Simulation summary

cubic ordered Cs0.5K0.5TaO3 in No. 225
functional: DFT-LDA
ΔE_f: -2.91 eV per atom

Sc4As3Sb in Cmmm
functional: DFT-LDA
ΔE_f: -1.33 eV per atom

orthorhombic Co2TaB4 in No. 71
functional: DFT (PBEsol)
ΔE_f: -0.59 eV per atom

TlSnSe3 in P-31m
functional: PBEsol+D3(BJ)
ΔE_f: -0.14 eV per atom

orthorhombic Ta2HgO6 in No. 44
functional: DFT (PBEsol)
ΔE_f: -2.30 eV per atom

orthorhombic HgCd2SeTe2 in No. 44
functional: DFT (PBEsol)
ΔE_f: -0.32 eV per atom

rhombohedral LaCsTeSe in No. 160
functional: DFT (PBEsol)
ΔE_f: -1.61 eV per atom

orthorhombic Pt3Rh in No. 47
functional: r2SCAN meta-GGA
ΔE_f: -0.01 eV per atom

YScIn2N4 in R-3m
functional: DFT-LDA
remark: doubtful: it includes the strain energy of another functional's geometry
ΔE_f: -1.09 eV per atom

trigonal ordered Ga0.5Al1.5NP in No. 156
functional: DFT (PBEsol)
ΔE_f: -0.52 eV per atom

cubic ordered Sr0.25Ca0.75O in No. 221
functional: WC
ΔE_f: -3.12 eV per atom

trigonal sodium hexafluorohafnate in No. 162
functional: SCAN
ΔE_f: -3.62 eV per atom

monoclinic Sn5PbTe6 in No. 12
functional: HSE06 hybrid DFT
ΔE_f: -0.30 eV per atom

orthorhombic ordered Ga1.5Al0.5P0.5As0.5Bi in No. 25
functional: DFT (PBEsol)
ΔE_f: -0.08 eV per atom

monoclinic Zn2CdSTeSe in No. 5
functional: DFT (PBEsol)
ΔE_f: -0.56 eV per atom

KAg4NBr2 in R-3m
functional: DFT (PBEsol)
ΔE_f: -0.02 eV per atom